DFT results

Crystal, System, Functional, Remark, Result
the gas-phase dissociation Ir(MeCp)(cod) → Ir(cod) + MeCp, "cod: 1,5-cyclooctadiene", B2GP-PLYP-D3(BJ)//ωB97X-D3(BJ), not checked against measurements, bond dissociation energy at 0 K 5.24 eV
bare monoclinic HfO2(001), "etch step CHF3(g) → CHF2 (on 1 Hf and 1 O) + F (on 2 Hf) (CHF3 breaking its C-F bond), 1.06 nm² cell", r2SCAN+rVV10, "the surface is metastable, as it has a lower form", net Bader charge on the reacting Hf atom at the saddle point 2.71 e; net Bader charge on the reacting O atom at the saddle point -1.32 e; net Bader charge on the reacting C atom at the saddle point 1.50 e; net Bader charge on the reacting F atom at the saddle point -0.72 e
rutile TiO2 with 2 Al for Ti and 1 O vacancy in 16 formula units, "lowest arrangement found, (110) film clamped to the lattice of RuO2, space group Cm, the ideal rutile cell's axes a ≤ b, single domain at 0 K and fixed strain", DFT (PBEsol), "the same calculation in r2SCAN+rVV10 missed its lab check; the rutile cell can't hold a distortion that may lower it; for one orientation of the dopants; the cell is polar, so this may be a frozen ferroelectric's response; r2SCAN+rVV10 missed a lab check of how strain shifts anatase's soft mode; undoped rutile TiO2 comes out much too soft", "out-of-plane induced polarization at 1 MV/cm (softer sense) 5.62 μC cm⁻²; capacitive energy density at 1 MV/cm (E ⊥ film plane, softer bias direction) 2.82 J/cm³"
otherwise H-terminated Si(001)-2×1, "gain peak (mostly the Sb-H stretch of SbH2 bonded to Ge) in the infrared difference spectrum (after less before, reacting groups only, field normal to the surface, 20 cm-1 line width) of the step SbH3(g) → SbH2* + H* (at the two atoms of one dimer (bare Ge and bare Ge)), lateral cell size 2.4 nm²", r2SCAN+rVV10, "not checked against measurements; this method's intensities are noisy on Si and Ge, and weak ones by twofold or more; the product may have lower forms", height-matched single-line IR intensity gained per simulation cell 11 km/mol
gas-phase dissociative ionization e⁻ + BH2(iPr) → BH(iPr) + H⁺ + 2 e⁻, -, CCSD(T)//ωB97X-D3(BJ), not checked against measurements, thermodynamic threshold (T = 0 K) 18.04 eV
neutral Ca atom interacting with a neutral Sc atom in vacuum, "lowest electronic state found, relative to the separated-atom limit", scalar-relativistic Hartree-Fock, not checked against measurements, interaction potential at an internuclear distance of 1.1 Å 64.97 eV; interaction potential at an internuclear distance of 1.2 Å 46.26 eV; interaction potential at an internuclear distance of 1.3 Å 33.45 eV; interaction potential at an internuclear distance of 1.4 Å 24.11 eV; interaction potential at an internuclear distance of 1.5 Å 17.50 eV; interaction potential at an internuclear distance of 1.6 Å 12.87 eV
neutral V atom interacting with a neutral Rb atom in vacuum, "lowest electronic state found, relative to the separated-atom limit", scalar-relativistic r2SCAN, not checked against measurements; r2SCAN's free V atom has a configuration that isn't the lowest in CCSD(T), interaction potential at an internuclear distance of 0.9 Å 197.0 eV; interaction potential at an internuclear distance of 1 Å 126.9 eV; interaction potential at an internuclear distance of 1.1 Å 83.44 eV; interaction potential at an internuclear distance of 1.2 Å 55.06 eV; interaction potential at an internuclear distance of 1.3 Å 36.82 eV; interaction potential at an internuclear distance of 1.4 Å 24.73 eV
α-cristobalite SiO2(101) with 4.9 single silanols per nm², "O atom (in Cl3GeH2HfO3; bonded to Ge and Hf) of the adsorbed product of the step Ge-O-H* + HfCl4 → Ge-O-HfCl3* + HCl (earlier: GeCl4 binds at O-H and loses Cl as HCl, then H2O replaces the grafted group's Cl with OH, releasing HCl (three times)), coverage 0.61 per nm²", r2SCAN on r2SCAN+rVV10 geometries, the product may have lower forms, ground-state q_Bader(O) -1.21 e; q_Bader(O) with the core hole (hole charge included) -0.71 e; adsorbate Bader electron gain in the core-hole state (overstates charge transfer) 0.15